First-principles data

| Formula | System | Functional | Remark | Optical dielectric constant normal to the c-axis | out-of-plane optical dielectric constant (parallel to c) |
|---|---|---|---|---|---|
| Li and Ti co-doped wurtzite AlN (4.17% and 8.33% of cation sites, respectively) | fully relaxed, single Al₄₂Ti₄Li₂N₄₈ SQS | r²SCAN | the same calculation in r2SCAN+rVV10 missed its lab check | 4.55 | 4.81 |
| scandium-doped wurtzite AlN (29.2% of cation sites) | fully relaxed, single Al₃₄Sc₁₄N₄₈ SQS | HSE06 | the same calculation in r2SCAN+rVV10 missed its lab check | 4.67 | 4.87 |
| Ca and Ti co-doped wurtzite AlN (25% and 25% of cation sites, respectively) | fully relaxed, single Al₂₄Ca₁₂Ti₁₂N₄₈ SQS | HSE06 | the same calculation in r2SCAN+rVV10 missed its lab check | 5.10 | 5.22 |
| wurtzite GaN with Sc on 66.7% of the cation sites | stress-free, one quasi-random Sc32Ga16N48 cell | r²SCAN+rVV10 | this method missed its lab check | 6.25 | 6.84 |
| B and Gd co-doped wurtzite AlN (8.33% and 8.33% of cation sites, respectively) | fully relaxed, single Al₄₀B₄Gd₄N₄₈ SQS | PBEsol | the same calculation in r2SCAN+rVV10 missed its lab check | 5.09 | 5.18 |
| wurtzite GaN with In on 8.33% of the cation sites | stress-free, one quasi-random Ga44In4N48 cell | PBEsol | the same calculation in r2SCAN+rVV10 missed its lab check | 6.06 | 6.25 |
| yttrium-doped wurtzite GaN (33.3% of cation sites) | (0001) film, ε_xx = ε_yy = +2%, single SQS cell (Ga₃₂Y₁₆N₄₈) | r²SCAN | the same calculation in r2SCAN+rVV10 missed its lab check | 6.10 | 6.07 |
| wurtzite Al0.67Sc0.33N with Y on 16.7% of the cation sites | (0001) film at 0% biaxial strain, one quasi-random Al24Sc16Y8N48 cell | LDA | the same calculation in r2SCAN+rVV10 missed its lab check | 5.91 | 6.17 |
| Mg and Ta co-doped wurtzite AlN (16.7% and 8.33% of cation sites, respectively) | fully relaxed, single Al₃₆Mg₈Ta₄N₄₈ SQS | r²SCAN | the same calculation in r2SCAN+rVV10 missed its lab check | 4.55 | 4.80 |
| wurtzite AlN with Sc on 41.7% of the cation sites | (0001) film at +3% biaxial strain, one quasi-random Al28Sc20N48 cell | PBEsol | the same calculation in r2SCAN+rVV10 missed its lab check | 5.75 | 6.42 |
| wurtzite AlN with In on 16.7% of the cation sites | (0001) film at -3% biaxial strain, one quasi-random Al40In8N48 cell | r²SCAN+rVV10 | this method missed its lab check | 4.50 | 4.81 |
| Be and Sn co-doped wurtzite AlN (25% and 25% of cation sites, respectively) | fully relaxed, single Al₂₄Be₁₂Sn₁₂N₄₈ SQS | HSE06 | the same calculation in r2SCAN+rVV10 missed its lab check | 4.89 | 5.07 |
| wurtzite GaN with Mg on 16.7% of the cation sites and Zr on 16.7% of the cation sites | (0001) film at -2% biaxial strain, one quasi-random Ga32Mg8Zr8N48 cell | LDA | the same calculation in r2SCAN+rVV10 missed its lab check | 6.12 | 6.36 |
| Be and Zr co-doped wurtzite AlN (4.17% and 4.17% of cation sites, respectively) | fully relaxed, single Al₄₄Be₂Zr₂N₄₈ SQS | r²SCAN+rVV10 | this method missed its lab check | 4.38 | 4.60 |
| wurtzite Al₀.₆₇Sc₀.₃₃N:Hf with 18.8% cation-site substitution and 6.25% of cation sites vacant for charge compensation | fully relaxed, single Al₂₀Sc₁₆Hf₉N₄₈ SQS | r²SCAN | the same calculation in r2SCAN+rVV10 missed its lab check | 5.57 | 6.11 |
| gadolinium-doped wurtzite GaN (8.33% of cation sites) | (0001) film, ε_xx = ε_yy = -1%, single SQS cell (Ga₄₄Gd₄N₄₈) | r²SCAN | the same calculation in r2SCAN+rVV10 missed its lab check | 5.58 | 5.79 |
| Ca and Ti co-doped wurtzite AlN (8.33% and 8.33% of cation sites, respectively) | (0001) film, ε_xx = ε_yy = -2%, single SQS cell (Al₄₀Ca₄Ti₄N₄₈) | LDA | the same calculation in r2SCAN+rVV10 missed its lab check | 5.05 | 5.39 |
| Mg and Si co-doped wurtzite GaN (8.33% and 8.33% of cation sites, respectively) | (0001) film, ε_xx = ε_yy = -2%, single SQS cell (Ga₄₀Mg₄Si₄N₄₈) | PBEsol | the same calculation in r2SCAN+rVV10 missed its lab check | 5.52 | 5.86 |
| wurtzite GaN with Be on 2.08% of the cation sites and O on 2.08% of the anion sites | stress-free, one quasi-random Ga47BeN47O cell | r²SCAN | the same calculation in r2SCAN+rVV10 missed its lab check | 5.32 | 5.47 |
| Mg and Ti co-doped wurtzite AlN (16.7% and 16.7% of cation sites, respectively) | (0001) film, ε_xx = ε_yy = 0%, single SQS cell (Al₃₂Mg₈Ti₈N₄₈) | LDA | the same calculation in r2SCAN+rVV10 missed its lab check | 5.35 | 5.73 |
| Zn and Ti co-doped wurtzite AlN (8.33% and 8.33% of cation sites, respectively) | (0001) film, ε_xx = ε_yy = +2%, single SQS cell (Al₄₀Zn₄Ti₄N₄₈) | r²SCAN | the same calculation in r2SCAN+rVV10 missed its lab check | 4.74 | 5.11 |
| wurtzite GaN:Ge with 6.25% cation-site substitution and 2.08% of cation sites vacant for charge compensation | fully relaxed, single Ga₄₄Ge₃N₄₈ SQS | r²SCAN | the same calculation in r2SCAN+rVV10 missed its lab check | 5.40 | 5.54 |
| layer-ordered wurtzite AlN with La on 8.33% of cation sites, filling one basal plane after the next adjacent one | σ = 0, Al₄₄La₄N₄₈ supercell | r²SCAN | the same calculation in r2SCAN+rVV10 missed its lab check | 4.77 | 4.76 |
| Zn and Ti co-doped wurtzite AlN (16.7% and 16.7% of cation sites, respectively) | fully relaxed, single Al₃₂Zn₈Ti₈N₄₈ SQS | HSE06 | the same calculation in r2SCAN+rVV10 missed its lab check | 4.97 | 5.21 |
| chromium-doped wurtzite AlN (4.17% of cation sites) | fully relaxed, single Al₄₆Cr₂N₄₈ SQS | r²SCAN | the same calculation in r2SCAN+rVV10 missed its lab check | 4.41 | 4.59 |
| wz-GaN with Sc on 33.3% of all cation sites, ordered into alternate cation layers along c | σ = 0, Ga₃₂Sc₁₆N₄₈ supercell | r²SCAN | the same calculation in r2SCAN+rVV10 missed its lab check | 5.86 | 5.82 |
| B4 Al₀.₆₇Sc₀.₃₃N with 2.08% cation deficiency and 2.08% nitrogen deficiency in the form of charge-compensating vacancies | fully relaxed, single Al₃₁Sc₁₆N₄₇ SQS | PBEsol | the same calculation in r2SCAN+rVV10 missed its lab check | 5.48 | 5.86 |
| lanthanum-doped wurtzite Al₀.₈₃Sc₀.₁₇N (4.17% of cation sites) | fully relaxed, single Al₃₈Sc₈La₂N₄₈ SQS | LDA | the same calculation in r2SCAN+rVV10 missed its lab check | 5.24 | 5.39 |
| wurtzite-type ZnO | (0001) thin film under -2% biaxial strain | r²SCAN+rVV10 | this method missed its lab check | 4.36 | 4.54 |
| wurtzite Al0.75Sc0.25N with Y on 8.33% of the cation sites | (0001) film at -1% biaxial strain, one quasi-random Al32Sc12Y4N48 cell | r²SCAN | the same calculation in r2SCAN+rVV10 missed its lab check | 5.01 | 5.18 |
| yttrium-doped wurtzite GaN (16.7% of cation sites) | fully relaxed, single Ga₄₀Y₈N₄₈ SQS | LDA | the same calculation in r2SCAN+rVV10 missed its lab check | 6.12 | 6.23 |
| beryllium-doped wurtzite ZnO (8.33% of cation sites) | fully relaxed, single Zn₄₄Be₄O₄₈ SQS | HSE06 | the same calculation in r2SCAN+rVV10 missed its lab check | 3.66 | 3.73 |